Calculated properties

HSE06 (partly with r2SCAN force constants) + T-matrix and Boltzmann transport predicts that Sb at the Zn position in B4 zinc(II) oxide (charge state +2, 1 unpaired electron, free-carrier scattering neglected, defect concentration 1×10²⁰ cm⁻³, directionally averaged) (remark: the same calculation in r2SCAN missed its lab check on dopants that give free carriers; the defect's scattering is probably a little low; leaves out scattering by the defect's spin or reorientation) has a κ_lat at 300 K with the defect modeled as a pure force-constant perturbation of 20.8 W/m·K.

r2SCAN + T-matrix and Boltzmann transport predicts that an interstitial Fe atom in β-silicon nitride (charge state +2, 4 unpaired electrons, free-carrier scattering neglected, defect concentration 1 × 10²⁰ cm⁻³, directionally averaged) (remark: this method missed its lab check on dopants that give free carriers; the defect's scattering is probably a little low; leaves out scattering by the defect's spin or reorientation; this method makes the pure crystal's conductivity far too high; rough, as an atom is too loosely held to be harmonic) has a lattice contribution to thermal conductivity at 300 K including boundary scattering with Lb = 20 nm of 22.2 W/m·K, a lattice contribution to thermal conductivity at 300 K including boundary scattering with Lb = 100 nm of 51.5 W/m·K and a lattice contribution to thermal conductivity at 300 K including boundary scattering with Lb = 1000 nm of 94.5 W/m·K.

r2SCAN + T-matrix and Boltzmann transport gives vanadium at the Mg position in rocksalt magnesia (charge state +1, 2 unpaired electrons, free-carrier scattering neglected, defect concentration 1 × 10²⁰ cm⁻³) (remark: this method missed its lab check on dopants that give free carriers; leaves out scattering by the defect's spin or reorientation) a κL (300 K, defect mass perturbation only) of 47.7 W/m·K.

r2SCAN + T-matrix and Boltzmann transport predicts that Ru at the Al position in wurtzite aluminum nitride (charge state -2, 3 unpaired electrons, free-carrier scattering neglected, defect concentration 1 × 10²⁰ cm⁻³, directionally averaged) (remark: this method missed its lab check on dopants that give free carriers; leaves out scattering by the defect's spin or reorientation) has a κL (300 K, defect mass perturbation only) of 153 W/m·K.

HSE06 (partly with r2SCAN force constants) + T-matrix and Boltzmann transport predicts that an interstitial Fe atom in α-aluminum oxide (charge state 0, 2 unpaired spins, isotropic average) (remark: the same calculation in r2SCAN missed its lab check; leaves out scattering by the defect's spin or reorientation; may not be converged in the phonon mesh) has a phonon thermal conductivity at 300 K and a defect density of 1 × 10¹⁷ cm⁻³ of 37.3 W/m·K, a lattice thermal conductivity (LTC) with 1 × 10^18 defects/cm^3 at T = 300 K of 37.1 W/m·K, a lattice thermal conductivity (LTC) with 1 × 10^19 defects/cm^3 at T = 300 K of 35.1 W/m·K, a κ_latt(300 K) at a defect concentration of 1×10²⁰ cm⁻³ of 25.5 W/m·K and a lattice part of the thermal conductivity at 300 K with 1 × 10²¹ defects per cm³ of 11.3 W/m·K.

PBEsol (partly with r2SCAN force constants) + T-matrix and Boltzmann transport gives K on Si's site in 4H-SiC (P63mc) (4H polytype, quasi-cubic (k) Si site, charge +1, 2 unpaired electrons, no free-carrier scattering, 1e20 defects/cm³, averaged over directions) (remark: the same calculation in r2SCAN missed its lab check on dopants that give free carriers; leaves out scattering by the defect's spin or reorientation; from a small supercell, whose images affect the defect strongly) a κL (300 K, defect mass perturbation only) of 376 W/m·K.

HSE06 (partly with r2SCAN force constants) + T-matrix and Boltzmann transport predicts that C at the In position in hexagonal indium(III) nitride (q = +1, C relaxed off-site, no electron–phonon scattering, defect density 1e20 cm⁻³, isotropic average) (remark: the same calculation in r2SCAN missed its lab check on dopants that give free carriers; the defect's scattering is probably a little low; from a small supercell, whose images affect the defect strongly; rough, as an atom is too loosely held to be harmonic) has a lattice contribution to thermal conductivity at 300 K including boundary scattering with Lb = 20 nm of 7.77 W/m·K, a lattice contribution to thermal conductivity at 300 K including boundary scattering with Lb = 100 nm of 12.8 W/m·K and a lattice contribution to thermal conductivity at 300 K including boundary scattering with Lb = 1000 nm of 16.5 W/m·K.

PBEsol (partly with r2SCAN force constants) + T-matrix and Boltzmann transport predicts that Cd at the Si position in zincblende Ge₀.₅Si₀.₅ (ordered approximant, net defect charge -2 e, e-ph scattering omitted) (remark: the same calculation in r2SCAN missed its lab check on dopants that give free carriers; the real, disordered material conducts heat much less well) has a phonon thermal conductivity at 300 K and a defect density of 1 × 10¹⁷ cm⁻³ of 107 W/m·K, a lattice thermal conductivity (LTC) with 1 × 10^18 defects/cm^3 at T = 300 K of 97.6 W/m·K, a lattice thermal conductivity (LTC) with 1 × 10^19 defects/cm^3 at T = 300 K of 73.6 W/m·K, a κ_latt(300 K) at a defect concentration of 1×10²⁰ cm⁻³ of 37.9 W/m·K and a lattice part of the thermal conductivity at 300 K with 1 × 10²¹ defects per cm³ of 14.8 W/m·K.

HSE06 (partly with r2SCAN force constants) + T-matrix and Boltzmann transport predicts that a substitutional Te impurity in diamond cubic silicon (Fd-3m, no. 227) (charge state q = 0) (remark: the same calculation in r2SCAN missed its lab check; rough, as it's largely extrapolated to long waves; rough, as its electronic state depends on the k-points; the force constants are rough) has a lattice part of the thermal conductivity at 300 K with 1 × 10²¹ defects per cm³ of 19.0 W/m·K.

r2SCAN + T-matrix and Boltzmann transport gives Co at the Zn position in ZnInGaO₄ (indium gallium zinc oxide) (R3m, no. 160) (ordered host, defect charge +1, spin moment 4 μB per defect, carrier scattering of phonons omitted, defect density 1E20/cm³, direction-averaged) (remark: this method missed its lab check on dopants that give free carriers; the defect's scattering is probably a little low; leaves out scattering by the defect's spin or reorientation; the change in the bonds probably reaches beyond the atoms calculated; the real, disordered material conducts heat much less well) a κ_lat at 300 K with the defect modeled as a pure force-constant perturbation of 22.3 W/m·K.

r2SCAN + T-matrix and Boltzmann transport predicts that S on Sb's site in zinc-blende GaSb (F-43m) (charge +1, no free-carrier scattering, 1e20 defects/cm³) (remark: this method missed its lab check on dopants that give free carriers) has a κL (300 K, defect mass perturbation only) of 28.3 W/m·K.

HSE06 (partly with r2SCAN force constants) + T-matrix and Boltzmann transport gives Ga at the Be position in α-beryllia (defects of charge -1 at 1×10²⁰ cm⁻³, no scattering by free electrons or holes, mean over crystal directions) (remark: the same calculation in r2SCAN missed its lab check on dopants that give free carriers; the defect's scattering is probably a little low) a lattice contribution to thermal conductivity at 300 K including boundary scattering with Lb = 20 nm of 38.0 W/m·K, a lattice contribution to thermal conductivity at 300 K including boundary scattering with Lb = 100 nm of 69.1 W/m·K and a lattice contribution to thermal conductivity at 300 K including boundary scattering with Lb = 1000 nm of 94.1 W/m·K.